First-principles data

Sn4S7Se (space group Pm) by PBE+D3(BJ) → cell length a 6.387 Å, unit-cell edge length b 3.690 Å, unit cell dimension c 11.71 Å
wurtzite magnesium telluride (space group P63mc), bismuth incorporated on the tellurium sublattice (Bi_{Te}), biaxial ε_∥ = -0.5% on (0001), doping level 1/18 by DFT (PBE) → cell length a 4.585 Å, unit cell dimension c 7.588 Å, average of the 4 shortest interatomic distances from the doping site 2.892 Å, atomic volume change ΔΩ/Ω_0 0.778 %
K2H4PN (space group Pm) by DFT (PBE) → cell length a 5.725 Å, unit-cell edge length b 4.336 Å, unit cell dimension c 6.130 Å
Nb4C3Si (space group P63/mmc) by r2SCAN meta-GGA → cell length a 3.193 Å, unit cell dimension c 22.79 Å
ZrMoS3Te (space group P3m1), V substituting for Zr, 1 in 4 by PBE+D3(BJ) → cell length a 3.296 Å, unit cell dimension c 12.76 Å, average of the 3 shortest interatomic distances from the doping site 2.390 Å, atomic volume change ΔΩ/Ω_0 -1.966 %
antifluorite diiridium phosphide by DFT (PBE) → cell length a 5.590 Å, crystal density 15.80 g/cm3, average distance from each atom to its closest neighbor 2.420 Å, shortest interatomic distance d_min 2.420 Å [experimental value: a = 5.546 Å (cubic), density = 16.163 g/cm³ (x-ray)]
InMo3Se3 (space group P63/m) by DFT (PBE) → cell length a 9.106 Å, unit cell dimension c 4.512 Å [experimental value: a = 8.881 Å]
Ti3HfO8 (space group Cm), niobium incorporated on the titanium sublattice (Nb_{Ti}) (site 1 of 3), doped with 11.1% niobium by DFT (PBE) → cell length a 10.67 Å, unit-cell edge length b 3.896 Å, unit cell dimension c 7.735 Å, average of the 6 shortest interatomic distances from the doping site 1.995 Å, atomic volume change ΔΩ/Ω_0 1.111 %
Nb (niobium metal), tantalum substitutional (Ta_{Nb}), 1 of 32 replaced by DFT (PBE) → cell length a 3.308 Å, average of the 8 shortest interatomic distances from the doping site 2.875 Å, atomic volume change ΔΩ/Ω_0 0.038 %
SnZn2SiO6 (space group P21/c), germanium incorporated on the silicon sublattice (Ge_{Si}), 1 of 4 replaced by DFT (PBEsol) → cell length a 5.081 Å, unit-cell edge length b 5.148 Å, unit cell dimension c 9.005 Å, average of the 6 shortest interatomic distances from the doping site 1.895 Å, atomic volume change ΔΩ/Ω_0 1.419 %
In2SeS (space group R3m) by r²SCAN+D3(BJ) → cell length a 3.948 Å, unit cell dimension c 49.65 Å, crystal density 5.064 g/cm3, average distance from each atom to its closest neighbor 2.583 Å, mean interlayer spacing ⟨d⟩ 8.274 Å
TiSiC2 (space group P3m1) by r2SCAN meta-GGA → cell length a 3.194 Å, unit cell dimension c 15.90 Å
MoTa (space group Cmmm) by DFT (PBEsol) → cell length a 3.197 Å, unit-cell edge length b 4.615 Å, unit cell dimension c 4.436 Å, crystal density 14.05 g/cm3, average distance from each atom to its closest neighbor 2.734 Å, shortest interatomic distance d_min 2.734 Å
LuScB2O6 (space group R-3) by DFT (PBE) → cell length a 4.881 Å, unit cell dimension c 15.91 Å
TiHf2CN2 (space group Imm2) by DFT (PBE) → cell length a 3.178 Å, unit-cell edge length b 4.510 Å, unit cell dimension c 9.529 Å
Hf2TeSe3 (space group P-3m1), niobium incorporated on the hafnium sublattice (Nb_{Hf}) (next to 4 Se and 2 Te), doped with 12.5% niobium by r²SCAN+D3(BJ) → cell length a 7.522 Å, unit cell dimension c 6.420 Å, average of the 6 shortest interatomic distances from the doping site 2.697 Å, atomic volume change ΔΩ/Ω_0 -1.953 %
GaP (gallium(III) phosphide) by DFT (PBEsol) → cell length a 5.436 Å, crystal density 4.164 g/cm3, average distance from each atom to its closest neighbor 2.354 Å, mean bond length at the Ga site for 4-fold coordination 2.354 Å [experimental value: a = 5.451 Å (zincblende, 298 K), density = 4.13 g/cm³ (zincblende, 300 K)]
HgCd2SeTe2 (space group P3m1), bromine incorporated on the selenium sublattice (Br_{Se}), 1 of 4 replaced by DFT (PBEsol) → cell length a 4.565 Å, unit cell dimension c 11.02 Å, average of the 4 shortest interatomic distances from the doping site 2.932 Å, atomic volume change ΔΩ/Ω_0 2.570 %
Ni2Co3Si10 (space group C2/m) by r2SCAN meta-GGA → cell length a 6.521 Å, unit-cell edge length b 3.765 Å, unit cell dimension c 15.59 Å
InSbTe3 (space group R3m) by PBE+D3(BJ) → cell length a 4.276 Å, unit cell dimension c 29.17 Å, crystal density 6.680 g/cm3, average distance from each atom to its closest neighbor 2.985 Å, mean interlayer spacing ⟨d⟩ 9.722 Å
alpha-caesium bifluoride by DFT (PBE) → cell length a 6.261 Å, unit cell dimension c 7.905 Å [experimental value: a = 6.14, c = 7.84 Å (α, 313 K)]
Ti4Si3Ge (space group Fmmm), Ta substituting for Ti (site 2 of 2), 1 in 16 by r2SCAN meta-GGA → cell length a 7.272 Å, unit-cell edge length b 7.573 Å, unit cell dimension c 8.649 Å, average of the 12 shortest interatomic distances from the doping site 2.788 Å, atomic volume change ΔΩ/Ω_0 0.614 %
Zr6NiTe2 (space group P-62m), Hf substituting for Zr (14-fold site), 5.56% Hf by DFT-LDA → cell length a 7.586 Å, unit cell dimension c 3.638 Å, average of the 2 shortest interatomic distances from the doping site 2.541 Å, atomic volume change ΔΩ/Ω_0 -0.203 %
AlAu4 (space group R-3m), germanium incorporated on the aluminum sublattice (Ge_{Al}), 1 of 7 replaced by DFT (PBEsol) → cell length a 2.985 Å, unit cell dimension c 32.68 Å, average of the 12 shortest interatomic distances from the doping site 2.841 Å, atomic volume change ΔΩ/Ω_0 0.424 %